Simulation summary

* defect chalcopyrite cadmium gallium telluride: PBE+D3 theoretical band gap 1.10 eV